First-principles data

| formula | system | functional | remark | result |
|---|---|---|---|---|
| the Σ5 (670)/(9-20)[001] asymmetric tilt grain boundary in fcc Ir | - | r2SCAN | not checked against measurements | separation energy 4.88 J/m² |
| Σ61 (11 1 0)[001] symmetric tilt grain boundary in bcc W | - | RPBE | not checked against measurements | separation energy 5.92 J/m² |
| the fcc Cu(001) / 7 Cl atoms per nm² / fcc Cu(001) junction | listed from the bottom up, close-packed rows parallel | RPBE | the same calculation in r2SCAN missed its lab check; an idealized interface; a small or negative work is unsure | work of separation for the easiest cleavage plane 0.08 J/m² |
| Σ37 (750)[001] symmetric tilt grain boundary in bcc Mo | - | r2SCAN | not checked against measurements | separation energy 4.76 J/m² |
| Σ55 (756)[11-2] symmetric tilt grain boundary in fcc Al | - | r2SCAN | not checked against measurements | separation energy 1.46 J/m² |